Calculated properties

At the r2SCAN with a full core hole level, the O atom (of those within 4 Å) whose 1s level changes most at an O vacancy (charge +2) in amorphous In2O3 (remark: such values missed their lab check; a learned potential made the glass; some sites aren't minima in HSE06; some sites include a lasting rearrangement of the glass) shows a centroid of the O K-edge absorption (over 528 to 548 eV, with 1 eV broadening, calibrated to ZnO's measured peak, mean over 16 sites) of 538.15 eV, a centroid of the O K-edge absorption (over 528 to 548 eV, with 1 eV broadening, calibrated to ZnO's measured peak, lowest of 16 sites) of 537.78 eV, a centroid of the O K-edge absorption (over 528 to 548 eV, with 1 eV broadening, calibrated to ZnO's measured peak, highest of 16 sites) of 538.50 eV, a scatter (1σ) of the centroid of the O K-edge absorption (over 16 sites) of 0.19 eV, a centroid of the O K-edge absorption (over 528 to 548 eV, with 1 eV broadening, calibrated to ZnO's measured peak, mean over the 9 sites where it's bonded to 3 In) of 538.23 eV and a centroid of the O K-edge absorption (over 528 to 548 eV, with 1 eV broadening, calibrated to ZnO's measured peak, mean over the 7 sites where it's bonded to 4 In) of 538.05 eV. At the r2SCAN with a full core hole level, a hydroxyl's O at interstitial H (charge +1) in amorphous phase of InGaZnO4 (270 K/ps quench) (remark: such values missed their lab check; a learned potential made the glass; some sites include a lasting rearrangement of the glass) shows a centroid of the O K-edge absorption (over 528 to 548 eV, with 1 eV broadening, calibrated to ZnO's measured peak, mean over the 3 sites where it's bonded to 1 In and 1 Ga) of 539.50 eV, a centroid of the O K-edge absorption (over 528 to 548 eV, with 1 eV broadening, calibrated to ZnO's measured peak, mean over the 3 sites where it's bonded to 1 In, 1 Ga and 1 Zn) of 539.52 eV, a shift of the onset of the O K-edge absorption (relative to the same atom without the defect, mean over 16 sites) of 1.93 eV, a shift of the onset of the O K-edge absorption (relative to the same atom without the defect, lowest of 16 sites) of 1.37 eV, a shift of the onset of the O K-edge absorption (relative to the same atom without the defect, highest of 16 sites) of 2.56 eV and a scatter (1σ) of the shift of the onset of the O K-edge absorption (over 16 sites) of 0.39 eV.